Formula, Space group, System, Functional, Remark, Result
Ir, Fm3̄m, "cobalt diffusing by the vacancy mechanism, replacing iridium, with an iridium-site vacancy as its partner", DFT (r2SCAN), -, net Bader charge of the Co atom in the transition state 0.53 e; μ(Co) at the transition state 1.86 μ_B; transition-state relaxation volume -5.0 Å3; d_min(Co-Ir) at the TS 2.37 Å
an adatom of Na on free-standing monolayer 2H-MoSe2, -, -, r²SCAN+rVV10+SOC, depends on the cell's size; a carrier spreads over the cell; such values missed their lab check, (0/+) CTL above the VBM 1.12 eV; (0/+) CTL below the CBM 0.35 eV; defect level ε(+1/0) with respect to the vacuum level -4.37 eV